Computed values

Compound  Symmetry  System  Theory  Remark  Result
RbTmP4O12  P21/c, #14  Mg_{Tm}  r2SCAN with HSE06 band edges  further charges may be stable  emission linewidth at room temperature for electron capture by the 0 charge state 0.98 eV
pyrope (Mg3Al2Si3O12)  -  P_{Si}  r2SCAN with HSE06 band edges  -  emission FWHM at room temperature for hole capture in charge state 0 1.20 eV
PdGeS3  C2/m, #12  F_{S}, on the 4i (0.13, 0, 0.97) site  r2SCAN+rVV10 with HSE06 band edges  -  emission FWHM at room temperature for hole capture in charge state 0 0.46 eV
ilmenite-type MgGeO3  R-3, #148  N_{O}  r2SCAN with HSE06 band edges  further charges may be stable  emission FWHM at room temperature for hole capture in charge state -1 0.70 eV